* TaRe3Se6Te2 in P-6m2: rev-vdW-DF2 crystal density 9.133 g/cm^3, avg. NN distance rNN 2.594 Å, unit cell dimension a 3.471 Å, unit-cell edge length c 25.59 Å, ⟨dNN⟩ (Re site, 6-fold coordination) 2.535 Å
* Ge2MoTe4 in C2/m: r2SCAN crystal density 6.092 g/cm^3, avg. NN distance rNN 2.684 Å, unit cell dimension a 16.88 Å, unit-cell parameter b 3.563 Å, unit-cell edge length c 7.599 Å, conventional unit cell angle β 116.3 deg
* Y2CoReCSi2 in Cm: r2SCAN crystal density 7.133 g/cm^3, avg. NN distance rNN 2.201 Å, unit cell dimension a 10.80 Å, unit-cell parameter b 4.005 Å, unit-cell edge length c 6.819 Å, conventional unit cell angle β 129.2 deg
* Sr3FeBi2O9 in P-3m1: r2SCAN crystal density 6.869 g/cm^3, avg. NN distance rNN 2.207 Å, unit cell dimension a 5.841 Å, unit-cell edge length c 7.205 Å, ⟨dNN⟩ (Fe site, 6-fold coordination) 1.982 Å
* NaNCO in Cm: r2SCAN+rVV10 crystal density 2.016 g/cm^3, avg. NN distance rNN 1.494 Å, unit cell dimension a 6.497 Å, unit-cell parameter b 12.38 Å, unit-cell edge length c 5.333 Å, conventional unit cell angle β 93.00 deg
* Al5NAs2Sb2 in R3m: r2SCAN crystal density 3.962 g/cm^3, avg. NN distance rNN 2.343 Å, unit cell dimension a 3.994 Å, unit-cell edge length c 49.35 Å, average distance from the Al site to its first coordination shell 2.449 Å
* AgNi8In3 in R3m: r2SCAN crystal density 9.565 g/cm^3, avg. NN distance rNN 2.534 Å, unit cell dimension a 4.837 Å, unit-cell edge length c 23.70 Å, average distance from the Ni site to its first coordination shell 2.527 Å
* Mn2IrNi3Ga2 in P-4m2: r2SCAN crystal density 10.20 g/cm^3, avg. NN distance rNN 2.528 Å, unit cell dimension a 3.971 Å, unit-cell edge length c 6.377 Å, ⟨dNN⟩ (Ni site, 8-fold coordination) 2.536 Å
* murdochite-type Mg6MnO8, uniaxially strained by +1% along [001]: PBEsol crystal density 3.710 g/cm^3, avg. NN distance rNN 2.006 Å, shortest O–neighbor distance in the first coordination shell 1.911 Å, longest O bond length in the first coordination shell 2.120 Å, mean transverse strain ε_trans -0.230 %
* CsBrI6 in C2/m: PBEsol crystal density 4.399 g/cm^3, avg. NN distance rNN 2.943 Å, unit cell dimension a 9.247 Å, unit-cell parameter b 11.51 Å, unit-cell edge length c 7.375 Å, conventional unit cell angle β 110.4 deg
* ZrNbZn6 in Cmmm, Cmmm ordering: r2SCAN crystal density 7.673 g/cm^3, avg. NN distance rNN 2.750 Å, unit cell dimension a 5.611 Å, unit-cell parameter b 16.84 Å, unit-cell edge length c 7.919 Å
* Ba4Pd2Au in R-3m: r2SCAN crystal density 6.728 g/cm^3, avg. NN distance rNN 3.356 Å, unit cell dimension a 5.489 Å, unit-cell edge length c 27.21 Å, average distance from the Ba site to its first coordination shell 3.375 Å